1. bare InAs(110), C atom (in CH3; bonded to 3 H, and to In of the surface) of the adsorbed product of the step AlMe3 → AlMe2* + Me*, coverage 0.64 per nm²: PBEsol ΔSCF on r2SCAN+rVV10 geometries (remark: its lab check passed, but had no case like this; the product may have lower forms) C 1s BE (vs. E$_{vac}$ of the adsorbate-free surface, one-point calibration to experiment) 287.81 eV
2. α-quartz SiO$_2$ (space group #154), $\mathrm{Cd_{Si}}$ center, charge +1, spin 3/2, about C1 symmetry, nucleus: Si with 4 O at 1.60 to 1.67 Å, 1.67 Å from the atom with the most spin: PBEsol on HSE06 geometries (remark: a lower, rearranged state exists; the isotropic part lacks core polarization) ²⁹Si isotropic hyperfine coupling constant 10.8 MHz, anisotropic part b of the silicon-29 hyperfine interaction (where A∥ = a + 2b) 0.48 MHz
3. LiNbO3 (space group R3c), cleavage on the (10-10) plane, LiNbO3-type structure, a corrugated cut whose sides interlock by 0.24 Å, with O outermost on one side and Li and O on the other: r²SCAN unrelaxed E$_{sep}$ (opening δ = 0.15 Å) 0.161 J/m2, unrelaxed E$_{sep}$ (opening δ = 0.3 Å) 0.554 J/m2, unrelaxed E$_{sep}$ (opening δ = 0.45 Å) 1.061 J/m2, unrelaxed E$_{sep}$ (opening δ = 0.55 Å) 1.424 J/m2, unrelaxed E$_{sep}$ (opening δ = 0.6 Å) 1.606 J/m2, unrelaxed E$_{sep}$ (opening δ = 0.8 Å) 2.309 J/m2
4. GaN(0001), with NH2 on three in four of the top Ga atoms and NH3 on the rest, after adsorbing 1.9 HCl per nm², 1.05 nm² cell: r2SCAN+rVV10 (remark: a rebuilt layer, which a real surface needn't reach; from a provisional projection; the polar slab has an unscreened field) average N-Ga back-bond ICOHP before surface modification (bonds that stay intact, surface N that receives 1 added H) -5.65 eV, ⟨ICOHP⟩ of intact N–Ga backbonds, after modification, surface N with 1 added H -5.56 eV